crystal; symmetry; system; method; result
pyrochlore lanthanum dititanate; Fd-3m; -1.5% strain applied along the [110] axis; PET-OMAD-S (machine-learned potential); "energy relative to the unstrained cell 1.731 meV/atom; uniaxial stress, positive in tension -2.963 GPa"
HfZrS4; P-3m1; +4.5% biaxial strain in the (0001) plane; PBE+D3(BJ); "energy relative to the unstrained cell 40.78 meV/atom; mean in-plane stress, positive in tension 6.324 GPa"
FePtNi6; P4/mmm; biaxial ε_∥ = -4.5%, (001) plane; EAM (force field); "energy relative to the unstrained cell 30.02 meV/atom; mean in-plane stress, positive in tension -10.58 GPa"
zinc-blende cadmium sulphide; -; +2% strain applied along the [001] axis; r2SCAN; "energy relative to the unstrained cell 0.798 meV/atom; uniaxial stress, positive in tension 0.565 GPa"
PtLiSi; F-43m; biaxial ε_∥ = +3%, (001) plane; MACE-MPA-0 (machine-learned potential); "energy relative to the unstrained cell 7.206 meV/atom; mean in-plane stress, positive in tension 2.560 GPa"
Cu2TaNbS6; Pmc2_1; -0.8% strain applied along the [010] axis; PET-OMAD-S (machine-learned potential); "energy relative to the unstrained cell 0.206 meV/atom; uniaxial stress, positive in tension -0.424 GPa"
cubic CsPbBr3; Pm-3m; -1.5% uniaxial strain along [110]; PBE+D3(BJ); "energy relative to the unstrained cell 0.489 meV/atom; uniaxial stress, positive in tension -0.248 GPa"
NbVO5; Pnma; +3.6% biaxial strain in the (001) plane, other dimensions held; PBEsol; "energy relative to the unstrained cell 33.74 meV/atom; mean in-plane stress, positive in tension 8.973 GPa"
In2GaAlO6; P-6m2; biaxial ε_∥ = +0.5%, (0001) plane; MACE-MPA-0 (machine-learned potential); "energy relative to the unstrained cell 0.520 meV/atom; mean in-plane stress, positive in tension 1.421 GPa"
litharge-type tin monoxide; -; biaxial ε_∥ = -2%, (001) plane; rVV10; "energy relative to the unstrained cell 7.532 meV/atom; mean in-plane stress, positive in tension -3.297 GPa"
Ga2InBAs4; Pm; under biaxial strain of +3.6% in the (001) plane, other dimensions fixed; SevenNet-l3i5 (machine-learned potential); "energy relative to the unstrained cell 20.28 meV/atom; mean in-plane stress, positive in tension 3.775 GPa"
Cd2SeTe; P3m1; biaxial ε_∥ = -0.8%, (0001) plane; PET-OMat-S (machine-learned potential); "energy relative to the unstrained cell 0.895 meV/atom; mean in-plane stress, positive in tension -0.553 GPa"
3C-silicon carbide; -; -2.4% strain applied along the [001] axis; LDA; "energy relative to the unstrained cell 5.989 meV/atom; uniaxial stress, positive in tension -7.541 GPa"
2H-CuAlO2; P63/mmc; +1.2% biaxial strain in the (0001) plane; PBEsol; "energy relative to the unstrained cell 2.734 meV/atom; mean in-plane stress, positive in tension 3.943 GPa"
RuCoNiGe6; P3m1; strained +5.4% in shear between [1-100] and [0001]; PET-MAD-S 1.6 (machine-learned potential); "energy relative to the unstrained cell 5.054 meV/atom; shear stress 2.025 GPa"
PtNiGeSi; P2_1/m; strained +4.5% in shear between [001] and [010]; SevenNet-l3i5 (machine-learned potential); "energy relative to the unstrained cell 1.719 meV/atom; shear stress 0.865 GPa"